{"compound": "CaSrB12O8N8", "space_group": "C2", "method": "HSE06", "E_form [eV atom⁻¹]": -2.00}
{"compound": "Mg15CoO16", "space_group": "R-3m", "system": "temperature: 300", "method": "r²SCAN+U", "Γ_4ph/Γ_total of heat-carrying phonons at 300 K (r2SCAN+U, BTE) [%]": 10.0, "MFP above which phonons contribute half of κ_L at 300 K from the Boltzmann transport equation with r²SCAN+U [nm]": 21.5, "gain in phonon thermal conductivity at 300 K with a single isotope per element (r2SCAN with a Hubbard U) [%]": 10.0}
{"compound": "Nb3V3O8", "space_group": "P21/m", "method": "r²SCANh", "calculated min. direct gap [eV]": 1.54, "ρ [g/cm^3]": 6.00, "E_hull (compound itself excluded from the hull) [meV atom⁻¹]": 44}
{"compound": "CrSbSe4", "space_group": "C2/m", "method": "r²SCAN+rVV10", "remark": "the magnetic order is undecided", "magnetization M [μ_B/atom]": 0.47}
{"compound": "Ru2Si", "space_group": "Pnma", "method": "r2SCAN", "G-modulus [GPa]": 111, "Young's modulus [GPa]": 295}
{"compound": "Ni12MnTi3H4", "space_group": "P4/mmm", "method": "r2SCAN", "ρ [g/cm^3]": 7.90, "E_hull (compound itself excluded from the hull) [meV atom⁻¹]": 54, "cohesive energy [eV atom⁻¹]": 4.39, "D(E_F) [per eV per atom]": 0.30}
{"compound": "OsFeNbTaSb2", "space_group": "Pmm2", "system": "(101)-oriented surface, nonmagnetic calculation", "method": "r2SCAN", "remark": "may be polar", "surface energy σ [J/m^2]": 2.02}
{"compound": "WONI", "space_group": "Pnma", "method": "r²SCAN+rVV10", "magnetization M [μ_B/atom]": 0.00}
{"compound": "Cs3SbTe4", "space_group": "Pnma", "system": "(230)-oriented surface", "method": "r²SCAN+rVV10", "surface energy σ [J/m^2]": 0.28}
{"compound": "In3SbTe3", "space_group": "Cm", "method": "r²SCAN+rVV10", "ρ [g/cm^3]": 5.60, "E_hull (compound itself excluded from the hull) [meV atom⁻¹]": 29, "cohesive energy [eV atom⁻¹]": 2.95}
{"compound": "rocksalt MgSe", "space_group": "Fm-3m", "method": "an optimally tuned hybrid (PBE-based, with a spin-orbit correction)", "calculated difference between the minimum direct gap and the fundamental gap with the optimally tuned hybrid functional [eV]": 0.98}
{"compound": "Sc2NH2", "space_group": "P-3m1", "method": "r2SCAN", "magnetization M [μ_B/atom]": 0.00}